DFT results

When a substrate-free HfO<sub>2</sub> film with a thickness of 6 cation layers, cut parallel to the (100) plane of the polar Pca21 crystal (polar axis c, with 3 H2O taken up on each face per 25 Å² cell) is calculated with LDA on r2SCAN+rVV10 geometries (remark: the same calculation in r2SCAN+rVV10 missed its lab check; the bare film is only metastable), the ΔE<sub>ads</sub> per H<sub>2</sub>O vs. the bare slab (exothermic if negative) is -1.582 eV.